DFT results

WC gives an O-for-N substitution (site 6 of 8) in Ti5Zr2HfN8 (space group R3m) (with 12.5% oxygen) a density of states within about 0.4 eV of the Fermi level of 0.412 states/eV per atom. hybrid DFT (HSE06) predicts that W8Ta2Ti (space group C2/m) has a density of states within about 0.4 eV of the Fermi level of 0.457 states/eV per atom. DFT (LDA) gives an Al-for-Si substitution in V2LaSi2C (space group P4/mmm) (1/8 substitution) a density of states within about 0.4 eV of the Fermi level of 0.644 states/eV per atom. DFT (PBEsol) predicts that In3NiMg3Ge2 (space group P31m) has a density of states within about 0.4 eV of the Fermi level of 0.341 states/eV per atom. hybrid DFT (HSE06) predicts that Ca substituting for Nb in NbRh3 (space group Pm-3m) (12.5% Ca) has a density of states within about 0.4 eV of the Fermi level of 0.416 states/eV per atom. DFT (r2SCAN) gives an Y-for-Ti substitution in C15 Co2Ti (1/8 substitution) a density of states within about 0.4 eV of the Fermi level of 1.299 states/eV per atom. hybrid DFT (HSE06) gives Pb5Sn7Au2Ni6 (space group Pm) a density of states within about 0.4 eV of the Fermi level of 0.344 states/eV per atom. HSEsol gives SnRhIrHf (space group I-4m2) (remark: doubtful) a density of states within about 0.4 eV of the Fermi level of 0.128 states/eV per atom.